Computed values

Mg4LaCu (P-62m), Ag substituting for Mg (next to 2 Cu, 2 La and 8 Mg), 1 in 24 by HSE06 => ΔE_sub -0.15 eV
Ca4AuAg2 (#166), Cd substituting for Ag, 1/8 substitution by PET-OMat-S (machine-learned potential) => ΔE_sub 0.12 eV
Na3Pt10Si5 (#155), Au substituting for Pt (site 1 of 3), 1/20 substitution by r2SCAN+SOC => ΔE_sub 0.31 eV
BaScCuTe3 (#63), La substituting for Ba, 1/6 substitution by r2SCAN => ΔE_sub 0.85 eV
Hf3ZrSSe7 (P3m1), Sb substituting for Se (site 7 of 7), 1 in 21 by rVV10 => ΔE_sub 2.52 eV
germanium disulfide (#43), Se substituting for Ge (site 1 of 2), 1/12 substitution by LDA (remark: doubtful: it includes the strain energy of another functional's geometry) => ΔE_sub 2.30 eV
Y2RhSi3 (P63/mmc), Hf substituting for Y (next to 12 Si), 1 in 8 by OFR2 (remark: doubtful: it includes the strain energy of another functional's geometry) => ΔE_sub 1.09 eV
Pb5SnS5Se (#156), Ge substituting for Sn, 1/4 substitution by PBEsol => ΔE_sub 0.52 eV